First-principles data

Crystal & Symmetry & experiment & Method & Result \\
\hline
W$_{6}$Ni$_{7}$ & R$\bar{3}$m, No. 166 & - & DFT (r2SCAN) & root-mean-square Fermi velocity 1.87 10⁵ m/s; plasma frequency along a 2.47 eV; plasma frequency along b 2.47 eV; plasma frequency along c 2.89 eV \\
NaLiSe & Pnma, No. 62 & - & r2SCAN+rVV10 & formation energy -1.4 eV/atom \\
CdGa$_{4}$As$_{4}$S & Cm, No. 8 & - & r2SCANh & electronic permittivity 9.55; lowest optical vibration at Γ 55 cm⁻¹; highest vibration at Γ, with the longitudinal shift 329 cm⁻¹ \\
Si$_{2}$BP & I$\bar{4}$2d, No. 122 & - & an optimally tuned hybrid (PBE-based) & theoretical excess of the least direct gap over the band gap, by the optimally tuned hybrid 0.00 eV; tuned share of exact exchange at short range 19.6 %; spread of the Wannier function that it's tuned on 1.90 Å² \\
A15 trichromium silicide(210) slab & - & Cr3Si (phase not stated): work function 3.23 eV (1400 K, thermionic emission) & DFT (r2SCAN) & work function 4.5 eV \\
Al$_{2}$Si & Fm$\bar{3}$m, No. 225 & - & DFT (r2SCAN) & formation energy 0.3 eV/atom \\
Mg$_{3}$SeS$_{2}$ & Cc, No. 9 & - & hybrid DFT (HSE06) & theoretical band gap 4.1 eV \\
Ti$_{4}$CuGa$_{5}$ & P4/m, No. 83 & - & DFT (r2SCAN) & volume 15 Å³/atom \\